Crystal & Symmetry & Case & Functional & Remark & Result \\
\hline
Hf4AlGeC2 & P-6m2 & - & WC & - & density of electronic states g(E) within roughly 0.2 eV on either side of the Fermi level 0.353 states/eV per atom \\
NiIrW$_{2}$ & Pmmm, no. 47 & - & DFT (LDA) & - & density of electronic states g(E) within roughly 0.2 eV on either side of the Fermi level 0.729 states/eV per atom; mean carrier speed at the Fermi energy 3.858 10⁵ m/s \\
ordered In$_{0.5}$Ga$_{0.5}$P$_{0.5}$Sb$_{0.5}$ & P3m1, no. 156 & (0001) in-plane biaxial strain of +0.8% & DFT-PBE & - & density of electronic states g(E) within roughly 0.2 eV on either side of the Fermi level 0.161 states/eV per atom; mean carrier speed at the Fermi energy 3.389 10⁵ m/s; strain energy E$_{s}$ 1.000 meV atom⁻¹; mean biaxial stress (tension positive) 0.738 GPa \\
MoWTaP$_{3}$ & P$\bar{6}$, no. 174 & - & DFT-PBE & - & density of electronic states g(E) within roughly 0.2 eV on either side of the Fermi level 0.322 states/eV per atom \\
CoIr & Pm, no. 6 & -3% biaxial strain in (010), no Poisson relaxation & DFT-PBE & - & density of electronic states g(E) within roughly 0.2 eV on either side of the Fermi level 1.251 states/eV per atom; spin polarisation near the Fermi level -10.09 %; largest local spin magnetic moment μ$_{spin}$ 1.509 μ_B; strain energy E$_{s}$ 48.20 meV atom⁻¹; mean biaxial stress (tension positive) -21.62 GPa \\
SnNiAg$_{2}$ & Pm, no. 6 & - & DFT-PBEsol & - & density of electronic states g(E) within roughly 0.2 eV on either side of the Fermi level 0.403 states/eV per atom \\
AlCu & Pm$\bar{3}$m, no. 221 & - & DFT-r2SCAN & - & density of electronic states g(E) within roughly 0.2 eV on either side of the Fermi level 0.290 states/eV per atom \\
SnRu$_{3}$YSi & P$\bar{6}$m2, no. 187 & +3.6% biaxial strain in (0001), no Poisson relaxation & RPBE & - & density of electronic states g(E) within roughly 0.2 eV on either side of the Fermi level 1.001 states/eV per atom; spin polarisation near the Fermi level -26.37 %; largest local spin magnetic moment μ$_{spin}$ 0.297 μ_B \\
TaTiSiGe & Pmmm, no. 47 & (001) in-plane biaxial strain of +1% & TPSS & - & density of electronic states g(E) within roughly 0.2 eV on either side of the Fermi level 0.472 states/eV per atom \\
ordered Ta$_{3}$Ge$_{0.5}$Si$_{0.5}$ & Pm$\bar{3}$, no. 200 & - & DFT-PBEsol & - & density of electronic states g(E) within roughly 0.2 eV on either side of the Fermi level 1.040 states/eV per atom \\
NbMn2Al & Fm-3m & - & DFT-PBEsol & - & density of electronic states g(E) within roughly 0.2 eV on either side of the Fermi level 0.763 states/eV per atom; mean carrier speed at the Fermi energy 2.339 10⁵ m/s; spin polarisation near the Fermi level -92.56 %; largest local spin magnetic moment μ$_{spin}$ 1.156 μ_B \\
L12 AuAg$_{3}$ & Pm$\bar{3}$m, no. 221 & - & WC & - & density of electronic states g(E) within roughly 0.2 eV on either side of the Fermi level 0.262 states/eV per atom \\
ZnCd$_{2}$Pt & P4/mmm, no. 123 & -1% [001] uniaxial strain & DFT-PBE & - & density of electronic states g(E) within roughly 0.2 eV on either side of the Fermi level 0.340 states/eV per atom; mean carrier speed at the Fermi energy 9.760 10⁵ m/s \\
Cd$_{5}$ZnP$_{2}$BiAs & Amm2, no. 38 & +3% biaxial strain in (001), no Poisson relaxation & DFT-PBEsol & - & density of electronic states g(E) within roughly 0.2 eV on either side of the Fermi level 0.120 states/eV per atom; strain energy E$_{s}$ 8.991 meV atom⁻¹; mean biaxial stress (tension positive) 2.008 GPa \\
TaAg & Cmmm & - & DFT-PBE & - & density of electronic states g(E) within roughly 0.2 eV on either side of the Fermi level 0.669 states/eV per atom; mean carrier speed at the Fermi energy 5.575 10⁵ m/s \\
ordered YCI$_{0.5}$Br$_{0.5}$ & - & two-dimensional (2D) nanosheet & DFT (LDA) & doubtful: the k-mesh, or the interpolation on it, may be too coarse & density of electronic states g(E) within roughly 0.2 eV on either side of the Fermi level 0.302 states/eV per atom \\